Computed values

Formula, Symmetry, Functional, Remark, Result
manganese scandium oxide (MnSc2O4), "Fd-3m, No. 227", r2SCAN+U, -, theoretical minimum direct energy gap 3.50 eV
rubidium holmium cadmium selenide (RbHoCdSe3), "Cmcm, No. 63", HSE06 hybrid DFT, 4f levels left out, theoretical minimum direct energy gap 3.01 eV; theoretical band gap with SOC 2.89 eV
PdSiS3, "C2/m, No. 12", HSE06 hybrid DFT, -, theoretical minimum direct energy gap 2.63 eV; theoretical band gap with SOC 2.33 eV
double perovskite NbLuSr2O6, -, HSE06 hybrid DFT, -, theoretical minimum direct energy gap 4.95 eV; calculated density 6.52 g/cc; signed distance to the hull of all other phases (positive above) -29 meV atom⁻¹